(110) orthorhombic ZnBeSe₂ surface [No. 26], ZnBeSe₂ termination above ZnBeSe₂ / r2SCAN meta-GGA / direction-averaged surface stress (tensile positive) 0.3 N/m
(0001) trigonal AlGeO₃ surface [No. 162], Ge termination above 3 O / r2SCAN meta-GGA / direction-averaged surface stress (tensile positive) -0.5 N/m
(100) tetragonal Ga₂Te₅ surface [No. 87], Te termination above Te and Ga₂Te / r²SCAN+rVV10 / direction-averaged surface stress (tensile positive) 0.2 N/m
(001) orthorhombic ZrNbP surface [No. 62], Zr termination above P / r2SCAN meta-GGA / direction-averaged surface stress (tensile positive) 1.4 N/m
(010) orthorhombic Pr₁₁Ni₄In₉ surface [No. 65], 2 In termination above 2 Pr / r2SCAN meta-GGA / direction-averaged surface stress (tensile positive) 0.2 N/m
(101) tetragonal Li₂La₂Ti₃O₁₀ surface [No. 139], a half layer of O termination above La / r2SCAN meta-GGA / direction-averaged surface stress (tensile positive) 1.0 N/m
(110) orthorhombic Ho₃GaS₆ surface [No. 36], S termination above Ho / r2SCAN meta-GGA (remark: 4f levels left out) / direction-averaged surface stress (tensile positive) 0.6 N/m
(100) tetragonal VW₂Mo₅ surface [No. 139], a half layer of Mo termination above VW₂Mo / r2SCAN meta-GGA / direction-averaged surface stress (tensile positive) 2.9 N/m